DFT results

Within ωB97M-V/SMD//B3LYP-D4 with no outer waters, aqueous [SiO2(C6H5O3)(OH)]²⁻ (tetrahedral, singlet, ligand bound by 1 phenolic O; ligand, in any protonation state: maltolate) is found to have a Si partial atomic charge (IAO) of 1.77 e, an intrinsic atomic orbital charge on the maltolate ligand of -0.64 e, an intrinsic atomic orbital (IAO) charge of the hydroxo ligand of -0.57 e, an average net charge per oxo ligand from IAO population analysis of -1.28 e and an IAO charge on the most positive H of 0.393 e.